Task: estimate the PBEsol on HSE06 geometries result for C on O's site next to Ge on Al's site in α-Al2O3 (R-3c) (charge 0, spin 1/2, about C1 symmetry, nucleus: C with 1 Ge at 1.83 Å and 3 Al at 1.91 to 2.03 Å, part of the defect and with the most spin).
Answer: A_iso(¹³C) 42.6 MHz, dipolar part of the ¹³C hyperfine interaction, (A∥ − A_iso)/2 63.1 MHz and local spin population from Voronoi analysis 0.703 electrons

Task: estimate the r2SCAN+rVV10 result for the reaction Sn-O + HBr → Sn-Br + H-O of one molecule with one Sn-O bond in amorphous SnO2 (lowest found in a search over such bonds) (remark: this method missed its lab check on reaction energies; a learned potential made the glass; the search is unsure in glasses with a metal; includes a lasting rearrangement of the glass).
Answer: overall reaction energy from the free gas molecule and guest-free glass to the product (negative if downhill) -0.07 eV

Task: estimate the r2SCAN-D4//ωB97X-D3(BJ) result for the gas-phase dissociative ionization e⁻ + Y(NH2)(OEt)2 → Y(NH2)(OEt) + OEt⁺ (rearranged) + 2 e⁻ (remark: not checked against measurements).
Answer: thermochemical onset at 0 K 11.00 eV

Task: estimate the HSE06 on r2SCAN geometries result for the recoil ejection of F from the surface of Si(111), with one Cl on each top Si atom, then modified (Cl replaced by F: 7.8 per nm²) (kick along the outward normal to the F atom, which has 1 F-Si bond to the surface and is outermost, 1.15 nm² cell at 0 K) (remark: the same calculation in r2SCAN missed its lab check on differences between elements' cohesive energies).
Answer: energy cost of removing a neutral fluorine atom with all atomic positions fixed 5.60 eV